Calculated properties

RPBE predicts that the (100) surface plane of Al6Co5 (Immm, #71) has a non-dissociative N2 adsorption energy with the RPBE functional of -0.75 eV.
r2SCAN meta-GGA predicts that NaInSi2O6 (C2/c) has a ΔEf of -2.6 eV atom⁻¹.
r2SCAN meta-GGA predicts that the (110) surface of CuAlTe2 (I-42d) has an IP of 5.2 eV.
r2SCAN meta-GGA predicts that GaZnAgS3 (I-42d, #122) has a magnetic moment of 0.0 μB per atom.